Calculated properties

At the r2SCAN+rVV10 level, ScNaFr2I6 (space group No. 225) shows an energy above hull of 9 meV/atom, a density of 5.01 g/cm³ and a formation energy with spin-orbit coupling of -1.578 eV/atom.
According to r2SCAN+rVV10, PuAgTlTe3 (space group No. 63) has an energy above hull of 22 meV/atom, a cohesive energy of 3.51 eV/atom, a density of 8.30 g/cm³ and a formation energy with spin-orbit coupling of -0.699 eV/atom.